Simulation summary

Q: What does DFT-HSE06 give for tetragonal perovskite PbVO$_{3}$?
A: The calculated band gap is 3.19 eV.

Task: estimate the DFT-r2SCAN result for Co$_{3}$Si$_{7}$ [Im-3m].
Answer: E$_{f}$ -0.24 eV per atom

Q: What does r2SCAN+rVV10 give for C$_{8}$H$_{5}$LiO$_{4}$ [P2$_{1}$/c]?
A: The C$_{11}$ is 38.1 GPa, the C$_{12}$ is 22.0 GPa, the C$_{13}$ is 18.4 GPa, the C$_{22}$ is 97.4 GPa, the C$_{23}$ is 13.8 GPa and the C$_{33}$ is 23.1 GPa.

Q: What does DFT-r2SCAN give for TaNiRuZn [F-43m]?
A: The site-resolved magnetic moment (Ta) is 0.03 μ_B, the site-resolved magnetic moment (Ni) is 0.27 μ_B and the site-resolved magnetic moment (Ru) is 0.12 μ_B.

Q: What does DFT-r2SCAN give for ordered In$_{0.5}$Ga$_{0.5}$F$_{3}$ [P-31c]?
A: The In 5s electron count per atom (filled states) is 0.4, the indium 5s band centre (filled states only, valence band top at zero) is -4.13 eV, the In 5p electron count per atom (filled states) is 0.5, the indium 5p band centre (filled states only, valence band top at zero) is -2.35 eV, the Ga 4s electron count per atom (filled states) is 0.4 and the gallium 4s band centre (filled states only, valence band top at zero) is -4.82 eV.

Q: What does DFT-r2SCAN give for HfZrNb$_{2}$Si$_{2}$ [I4mm]?
A: The E$_{f}$ is -0.77 eV per atom.

Q: What does DFT-r2SCAN give for Mg$_{3}$Ni$_{7}$As$_{4}$ [C2/m]?
A: The E$_{f}$ is -0.37 eV per atom.

Q: What does DFT-r2SCAN give for the Mössbauer signal from 119Sn nuclei in La$_{2}$Au$_{4}$Ga$_{3}$Sn [P-4m2]?
A: The chemical isomer shift of tin relative to SnO$_{2}$ or CaSnO$_{3}$ is 1.84 mm/s, the Sn quadrupole splitting is 0.89 mm/s, the EFG tensor eigenvalue V$_{zz}$ for Sn is -10.8 ×10²¹ V/m² and the electric field gradient asymmetry η at the tin nucleus is 0.00.

Task: estimate the r2SCAN+U result for 12R-Rb$_{2}$LiFeF$_{6}$.
Answer: mean atoms-in-molecules (AIM) charge on Rb 0.91 e, mean atoms-in-molecules (AIM) charge on Li 0.92 e, mean atoms-in-molecules (AIM) charge on Fe 2.11 e and mean atoms-in-molecules (AIM) charge on F -0.81 e

Q: What does r2SCAN+rVV10 give for Cs$_{3}$Pb$_{2}$Br$_{9}$ [P-3m1]?
A: The EFG tensor eigenvalue V$_{zz}$ for Pb is -0.20 ×10²¹ V/m² and the electric field gradient asymmetry η at the lead nucleus is 0.00.

Q: What does r2SCAN+rVV10 shifted to the HSE06 gap give for YBi3S6 [P21/m]?
A: The calculated offset of the absorption onset above the band gap is 0.36 eV, the photon energy at which the direct absorption coefficient reaches 10 μm⁻¹ is 2.71 eV, the α$_{dir}$(589 nm) is 0.58 per μm and the ideal solar cell efficiency for a 0.5 μm thick absorber with direct absorption only is 16.1 %.

Q: What does DFT-r2SCAN give for Sr$_{2}$Rh$_{2}$Al$_{3}$ [C2/m]?
A: The Sr 4d partial density of states at the Fermi level per eV per Sr atom is 0.37, the Rh 4d partial density of states at the Fermi level per eV per Rh atom is 0.31 and the Al 3p partial density of states at the Fermi level per eV per Al atom is 0.38.

Task: estimate the DFT-r2SCAN result for Rh7Zn5B3 [Pmma].
Answer: Rh 4d electron count per atom (filled states) 8.5, centroid of the occupied Rh 4d PDOS (E$_{F}$ = 0) -2.88 eV, Zn 3d electron count per atom (filled states) 10, centroid of the occupied Zn 3d PDOS (E$_{F}$ = 0) -7.24 eV, B 2p electron count per atom (filled states) 2.4 and centroid of the occupied B 2p PDOS (E$_{F}$ = 0) -4.77 eV

Q: What does DFT-r2SCAN give for SmPtSn [Pnma]?
A: The closest Pt–Sn contact distance is 2.70 Å and the closest Sm–Pt contact distance is 3.07 Å.

Q: What does DFT-r2SCAN give for BaSrRh2In4 [Amm2]?
A: The ε$_{2}$ at 0.5 eV excluding the intraband (Drude) term is 49, the ε$_{2}$ at 0.75 eV excluding the intraband (Drude) term is 35, the ε$_{2}$ at 1 eV excluding the intraband (Drude) term is 29, the ε$_{2}$ at 1.25 eV excluding the intraband (Drude) term is 25, the ε$_{2}$ at 1.5 eV excluding the intraband (Drude) term is 20 and the ε$_{2}$ at 2 eV excluding the intraband (Drude) term is 13.

Q: What does DFT-r2SCAN give for Cu$_{4}$Au$_{3}$Al$_{2}$ [P-1]?
A: The C$_{45}$ is -1.7 GPa, the C$_{46}$ is 14.8 GPa and the C$_{56}$ is 0.7 GPa.

Task: estimate the r2SCAN+rVV10 shifted to the HSE06 gap result for C$_{6}$H$_{4}$CuN$_{2}$O$_{10}$ [C2/c].
Answer: refractive index along the b axis at 589 nm 1.67, index of refraction at 589 nm for light polarized 17° from the c-axis 1.86 and index of refraction at 589 nm along a principal axis tilted 46° from a 2.25

Task: estimate the r2SCAN shifted to the HSE06 gap result for tilasite (CaMg(AsO$_{4}$)F).
Answer: RI (589 nm, ⊥ bc plane) 1.66, refractive index n in the crystallographic c direction at λ = 589 nm 1.69 and refractive index along the b axis at 589 nm 1.70
In experiments on CaMg(AsO4)F (C2/c), the refractive index is 1.66 (tilasite, single crystal, at 589 nm, single listed index).

Q: What does DFT-r2SCAN give for Ca$_{6}$Ag$_{2}$Al [Fmmm]?
A: The plasma frequency ω$_{p}$ is 2.85 eV, the square root of the mean-square Fermi velocity is 4.29 ×10⁵ m/s, the ρ·λ is 28.5 ×10⁻¹⁶ Ω m², the minimum plasma energy ħω_p is 2.12 eV, the Drude plasma energy (maximum over directions) is 3.85 eV and the best-axis ρλ is 17.3 ×10⁻¹⁶ Ω m².

Task: estimate the DFT-r2SCAN result for VFeCo$_{2}$ [R-3m].
Answer: plasma frequency ω$_{p}$ 3.02 eV, square root of the mean-square Fermi velocity 2.26 ×10⁵ m/s, ρ·λ 15.1 ×10⁻¹⁶ Ω m², minimum plasma energy ħω_p 3.02 eV, Drude plasma energy (maximum over directions) 3.04 eV and best-axis ρλ 14.3 ×10⁻¹⁶ Ω m²

Q: What does DFT-r2SCAN give for ZrCuAuIn [F-43m]?
A: The lightness (L*) is 74, the CIELAB a* (+ red, − green) is -1, the CIELAB yellow-blue coordinate b* is -2 and the CIELAB chroma C* is 2.

Q: What does DFT-r2SCAN give for YSc$_{4}$O [Cmcm] (remark: metallic, and in good metals electrons carry most of the heat)?
A: The electronic thermal conductivity from the Wiedemann–Franz law at 300 K is 6.5 W m⁻¹ K⁻¹, the bulk-to-shear modulus ratio is 1.57, the longitudinal speed of sound is 5.75 km s⁻¹, the transverse elastic wave velocity v$_{t}$ is 3.37 km s⁻¹, the mean acoustic wave velocity is 3.74 km s⁻¹, the Debye temperature (Θ$_{D}$) is 403 K and the theoretical minimum κ$_{L}$ is 0.91 W m⁻¹ K⁻¹.

Q: What does DFT-r2SCAN give for ZrPtCuSi$_{2}$ [I-4m2]?
A: The Zr 4d electron count per atom (filled states) is 3.2, the centroid of the occupied Zr 4d PDOS (E$_{F}$ = 0) is -2.63 eV, the Pt 5d electron count per atom (filled states) is 9.0, the centroid of the occupied Pt 5d PDOS (E$_{F}$ = 0) is -4.85 eV, the Cu 3d electron count per atom (filled states) is 9.7 and the centroid of the occupied Cu 3d PDOS (E$_{F}$ = 0) is -3.82 eV.

Task: estimate the DFT-r2SCAN result for Sn$_{2}$P [Cmcm].
Answer: intensity reflection coefficient at 450 nm 76 %, intensity reflection coefficient at 550 nm 75 %, intensity reflection coefficient at 633 nm 75 % and intensity reflection coefficient at 650 nm 75 %

Q: What does DFT-r2SCAN give for SnNb3Se6 [P63/mcm]?
A: The E$_{f}$ is -0.94 eV per atom.

Task: estimate the DFT-r2SCAN result for Ba$_{2}$PdPt$_{3}$ [R-3m].
Answer: Ba 5p electron count per atom (filled states) 5.9, centroid of the occupied Ba 5p PDOS (E$_{F}$ = 0) -13.81 eV, Pd 4d electron count per atom (filled states) 9.5, centroid of the occupied Pd 4d PDOS (E$_{F}$ = 0) -2.86 eV, Pt 5d electron count per atom (filled states) 9.2 and centroid of the occupied Pt 5d PDOS (E$_{F}$ = 0) -3.03 eV

Q: What does DFT-HSE06 give for BaTaF7 [P2_1/c]?
A: The calculated minimum direct energy gap is 6.78 eV, the bandgap calculated with spin–orbit coupling (SOC) is 6.66 eV and the calculated minimum direct band gap with spin-orbit coupling is 6.66 eV.

Task: estimate the r2SCAN+rVV10 shifted to the HSE06 gap result for C$_{12}$H$_{10}$O$_{2}$ [P2$_{1}$/c].
Answer: photon energy at which the direct absorption coefficient reaches 1 μm⁻¹ 3.27 eV, calculated offset of the absorption onset above the band gap 0.00 eV, photon energy at which the direct absorption coefficient reaches 10 μm⁻¹ 3.37 eV, α$_{dir}$(589 nm) 0.00 per μm and ideal solar cell efficiency for a 0.5 μm thick absorber with direct absorption only 2.3 %

Q: What does DFT-r2SCAN give for Cs$_{2}$TlRhF$_{6}$ [Fm-3m]?
A: The hull distance is 0.0 meV per atom, the E$_{coh}$ per atom is 3.83 eV per atom, the ρ$_{calc}$ is 5.81 g cm⁻³ and the ΔE$_{f}$ with SOC is -2.399 eV per atom.

Q: What does DFT-r2SCAN give for the Mössbauer signal from 119Sn nuclei in ordered Hf$_{2}$Sn$_{0.5}$Si$_{0.5}$ [P4/mcc]?
A: The chemical isomer shift of tin relative to SnO$_{2}$ or CaSnO$_{3}$ is 1.68 mm/s, the Sn quadrupole splitting is -1.32 mm/s, the EFG tensor eigenvalue V$_{zz}$ for Sn is 15.9 ×10²¹ V/m² and the electric field gradient asymmetry η at the tin nucleus is 0.00.

Task: estimate the r2SCAN+U result for FeGaF5 [Immm].
Answer: volume per atom 12.7 Å³ per atom

Q: What does DFT-r2SCAN give for Ca$_{4}$IrCu [C2/c]?
A: The ε$_{2}$ at 3 eV excluding the intraband (Drude) term is 5.9 and the ε$_{2}$ at 5 eV excluding the intraband (Drude) term is 3.8.